compound & space group & system & observed & functional & remark & result \\
\hline
LaRhPdBiAs & P4/nmm & - & - & r²SCAN & - & density of states within about 0.4 eV of the Fermi level 0.415 states/eV per atom \\
Zr6SnPb & P-6m2 & 1 + 1 superlattice & - & r2SCAN+rVV10 & - & density of states within about 0.4 eV of the Fermi level 0.895 states/eV per atom \\
orthorhombic Se1 Sn6 Te1 & Pmm2 & superlattice, 2/2 stacking & - & GGA-PBEsol & - & density 6.849 g/cm³; mean distance to the nearest neighbour 2.995 Å; lattice constant c 17.07 Å; mean distance from Se to its 6 nearest neighbours 2.973 Å; mean distance from Te to its 6 nearest neighbours 3.092 Å \\
rhombohedral Co1 Cr3 Ta2 & R$\bar{3}$m & - & - & r²SCAN & - & density of states within about 0.4 eV of the Fermi level 0.861 states/eV per atom; spin polarisation near the Fermi level -3.66 %; largest spin moment on one atom 1.437 μB \\
tetragonal Cd1 Hg1 S2 & P4/mmm & superlattice, 3/3 stacking & - & MS-B86bl & - & computed band gap 0.00 eV \\
monoclinic Cd2 Cs2 La1 S6 Sc1 & C2/m & superlattice, 1/1 stacking & - & AM05 & - & hole mass (harmonic mean over directions) 1.222 m_e \\
monoclinic As2 C1 Cs1 K1 & Cm & superlattice, 3/3 stacking & - & HSE & - & formation energy -0.01 eV per atom \\
orthorhombic O4 Sn1 V1 & Cmmm & superlattice, 1/1 stacking & - & LAK & - & net magnetic moment 0.17 μB per atom \\
rhombohedral As1 S2 Sb1 Sc4 & R$\bar{3}$m & superlattice, 2/2 stacking & - & vdW-DF2 & doubtful: it includes the strain energy of another functional's geometry & formation energy -1.53 eV per atom \\
cubic Ba1 Bi1 N3 & Pm$\bar{3}$m & - & - & r²SCAN & - & volume 16.8 Å³ per atom \\
orthorhombic As2 Ga3 In3 Sb4 & C222 & superlattice, 1/1 stacking & - & HSE12 & - & density of states within about 0.4 eV of the Fermi level 0.323 states/eV per atom \\
orthorhombic Co1 In1 Ni1 Sb1 & Pmn2$_{1}$ & - & - & GGA-PBEsol & - & density of states within about 0.4 eV of the Fermi level 0.694 states/eV per atom \\
rhombohedral perovskite KNbO$_{3}$ & - & - & - & MS0 & doubtful & hole mass (harmonic mean over directions) 1.735 m_e \\
Ce2CuAgO2S2 & P21/m & 2 + 2 superlattice & - & MACE-MPA-0 (machine-learned potential) & - & bulk modulus 84 GPa \\
Nb2Ru4TiAl & P4/mmm & 1 + 1 superlattice & - & revTPSS & - & computed band gap 0.00 eV \\
Ni1 O2 & - & two-dimensional (2D) nanosheet & - & PBEsol+DMFT & - & largest lasting moment of a d shell in the paramagnet 0.000 μB; largest instantaneous moment of a d shell 1.191 μB \\
orthorhombic Ca4 Cd1 Pt4 Zn1 & Pmmm & superlattice, 1/1 stacking & - & PET-OMAD-S (machine-learned potential) & - & volume 21.1 Å³ per atom \\
cubic In1 S1 & Fm$\bar{3}$m & - & In1 S1 (Pnnm): formation enthalpy = -140.6 kJ/mol (298 K) & HSE & - & formation energy -0.42 eV per atom \\
tetragonal Co1 Fe1 Ta4 & I422 & - & - & LDA & - & computed band gap 0.00 eV \\
trigonal Cu2 Sc3 & P$\bar{3}$m1 & - & - & GGA-PBEsol & - & computed band gap 0.00 eV \\
scheelite-type BaMoO$_{4}$ & - & - & formation enthalpy = -1507.5 kJ/mol (298 K) & r²SCAN & - & formation energy -2.80 eV per atom \\
orthorhombic Co3 Ir1 & Imm2 & - & - & HSE12s & - & density of states within about 0.4 eV of the Fermi level 0.355 states/eV per atom; spin polarisation near the Fermi level -33.46 %; largest spin moment on one atom 2.335 μB \\
HfAuGa & F-43m & - & - & r²SCAN & - & Poisson's ratio (Hill average) 0.314; longitudinal speed of sound in a polycrystal 4.199 km/s; transverse speed of sound in a polycrystal 2.189 km/s; elastic Debye temperature 268.7 K \\
NiAs-type AlAs & P6$_{3}$/mmc & - & bulk modulus = 73 GPa (NiAs type, high-pressure phase, extrapolated to zero pressure, EDXD) & GGA-PBEsol & - & bulk modulus 90 GPa \\
tetragonal Hf1 Mn2 Ta1 & P4/mmm & - & - & SCAN & - & net magnetic moment 0.11 μB per atom \\
Nb2Co2In & P4/mbm & - & - & GGA-PBEsol & - & formation energy -0.17 eV per atom \\
orthorhombic La1 Sc1 Si1 Zr1 & Amm2 & superlattice, 1/1 stacking & - & GGA-PBEsol & - & density of states within about 0.4 eV of the Fermi level 1.199 states/eV per atom \\
La2Lu2Ge2O & I4/mmm & - & - & optPBE-vdW & doubtful: it includes the strain energy of another functional's geometry & formation energy -1.49 eV per atom \\
orthorhombic Co1 Si1 & Pnma & - & - & GFN1-xTB (tight binding) & doubtful: it relaxed to a cell whose proportions differ from the given one's by over 8% & volume 12.6 Å³ per atom \\
AlB2-type HfB$_{2}$ & - & - & a = 3.141, c = 3.47 Å (ZrB2 type, hexagonal, X-ray diffraction), density = 11.2 g/cm³ (AlB2 type, X-ray density) & r²SCAN & - & lattice constant a 3.137 Å; lattice constant c 3.479 Å; density 11.21 g/cm³; mean distance to the nearest neighbour 2.044 Å; mean distance from Hf to its 12 nearest neighbours 2.511 Å \\
WFePt2 & P4/mmm & - & - & HISS & - & computed band gap 0.00 eV \\
tetragonal Ga2 Ir1 Li2 Ni2 Ru1 & P$\bar{4}$m2 & superlattice, 1/1 stacking & - & SevenNet-l3i5 (machine-learned potential) & - & shear modulus (Hill average) 51.05 GPa; Young's modulus (Hill average) 139.3 GPa; Poisson's ratio (Hill average) 0.364; longitudinal speed of sound in a polycrystal 5.055 km/s; transverse speed of sound in a polycrystal 2.335 km/s; elastic Debye temperature 337.4 K \\